Computed values

polar orthorhombic (Pca21) Hf0.5Zr0.5O2 with Er on 6.25% of the cation sites and compensating vacancies on 1.56% of the O sites, stress-free, one quasi-random Hf15Zr15Er2O63 cell, single domain, axis 1 the long one and 3 along the polarization as counted from fluorite / r²SCAN (remark: not checked against measurements) / elastic constant C44 85 GPa / elastic constant C55 77 GPa / elastic constant C66 114 GPa
the gas-phase dissociation ZrCl2(OiPr)⁺ → ZrCl2 + OiPr⁺ (rearranged) / ωB97M-V//ωB97X-D3(BJ) (remark: not checked against measurements) / dissociation energy at 0 K 3.89 eV
polar orthorhombic (Pca21) HfO2 with Ca on 3.12% of the cation sites and compensating vacancies on 1.56% of the O sites, (001) film at -3% biaxial strain, one quasi-random Hf31CaO63 cell, uniform polarization reversal with oxygen crossing the cation planes, through Pbcm / HSE06 on r2SCAN+rVV10 geometries (remark: not checked against measurements) / switching barrier 143.7 meV per formula unit
B-doped Ge (Fd-3m, 6.8×10²⁰ cm⁻³, 1.56 at.% substitutional B), periodic array of neutral dopants, at the undoped r2SCAN lattice, no spin-orbit coupling, conduction band edge taken at L / HSE06 on r2SCAN geometries (remark: not checked against measurements) / Fermi level below the valence band edge 0.320 eV / Fermi level below the conduction band edge 1.004 eV
the gas-phase reaction Si(OMe)3(OiPr) → SiH(OMe)3 + Me2CO / transition-state theory on ωB97M-V//PBE0-D3(BJ) (remark: not checked against measurements) / log10 of the high-pressure rate constant in s⁻¹ (200 °C) -19.6 / log10 of the high-pressure rate constant in s⁻¹ (300 °C) -13.9 / log10 of the high-pressure rate constant in s⁻¹ (400 °C) -9.8
a-InGaZnO₄ (cooling rate 3 K/ps), O atom (bonded to 1 In and 2 Ga; 2.68 Å from the defect) at interstitial H (charge -1; as a hydroxyl; nearest metals Ga at 2.5 Å, Zn at 2.5 Å, In at 2.6 Å, In at 2.6 Å and Zn at 3.3 Å) / r²SCAN (remark: such values missed their lab check; a learned potential made the glass; it may ionize in a larger cell; metals trap two of the electrons, and in HSE06 such forms are almost never as stable as charge +1) / quadrupole coupling C_Q of ¹⁷O 5.64 MHz / field-gradient asymmetry η 0.54
bare Ge(100), with buckled dimers (p(2×2)), Ge atom (in GeH3; bonded to 3 H, and to Ge of the surface) of reacted GeH4 (split into GeH3 (on Ge) and H (on Ge)), coverage 0.78 per nm² / r2SCAN ΔSCF on r2SCAN+rVV10 geometries (remark: its lab check passed, but had no case like this; a 3p hole stands in for the 3d one; other products may be lower) / core-level Ge 3d5/2 binding energy (from the vacuum level of the adsorbate-free surface, calibrated to one measured line) 34.82 eV / core-level Ge 3d5/2 binding-energy shift (relative to the substrate's own line) 1.02 eV / initial-state part of the Ge 3d5/2 shift (relative to the substrate's own line) 0.04 eV / final-state (screening) part of the Ge 3d5/2 shift (relative to the substrate's own line) 0.98 eV
m-Hf₀.₅Zr₀.₅O₂ (1̄11) slab in vacuum (P21/c, 2 cation layers), Hf and Zr in alternate planes, bare / r2SCAN+rVV10 (remark: not checked against measurements) / mean cation Bader charge in cation layer 1 (counted from the face with the higher vacuum level) 2.63 e / mean cation Bader charge in cation layer 2 (counted from the face with the higher vacuum level) 2.64 e